DFT results

DFT (PBEsol) run on AlGa2PAs2 (Imm2) finished: lowest q = 0 optical phonon frequency ν_opt (minus sign if imaginary) = 79.07 cm⁻¹
DFT (PBE) run on Ti2CoNiGe2 (Pmn21) finished: calculated energy band gap = 0.00 eV
PET-OMat-S (machine-learned potential) run on Co2Ni2Al3 (R-3m) finished: volume per atom = 12.4 Å3/atom
DFT (PBE) run on L21 VMn2Al (remark: doubtful) finished: volume per atom = 12.3 Å3/atom
DFT (PBEsol) run on TiNiSi2 (Pmn21), +1.6% (001) biaxial strain finished: DOS near EF (about ±0.2 eV) = 0.384 states/eV per atom, E_strain = 6.293 meV atom⁻¹, average in-plane stress (σxx + σyy)/2 (tensile > 0) = 5.002 GPa
DFT (PBE) run on Ge2N2O (Imm2), under uniaxial strain of -1.5% in the [010] direction finished: orientationally averaged effective hole mass (harmonic average) = 1.365 m0, E_strain = 1.531 meV atom⁻¹, uniaxial stress (tension positive) = -2.196 GPa
DFT (PBE) run on Ga2B3P5 (Imm2), under uniaxial strain of -1.2% in the [001] direction finished: average electron effective mass = 0.36 m0
DFT (PBEsol) run on ordered CdS0.4Se0.4Te0.2 (I-4m2), +1.5% (100) biaxial strain finished: E_strain = 2.767 meV atom⁻¹, average in-plane stress (σxx + σyy)/2 (tensile > 0) = 1.195 GPa
LDA (VWN) run on ordered Hf0.375Ti0.625N (P4mm) finished: DOS near EF (about ±0.4 eV) = 0.407 states/eV per atom
r2SCAN meta-GGA run on NbS2I2, freestanding sheet finished: CBM depth below vacuum = 4.01 eV
DFT-LDA run on Zr2Rh4AlAs (R-3m) (remark: doubtful: it includes the strain energy of another functional's geometry) finished: heat of formation = -0.80 eV per atom
DFT (PBEsol) run on CoZnO2 (P3m1) finished: volume per atom = 11.5 Å3/atom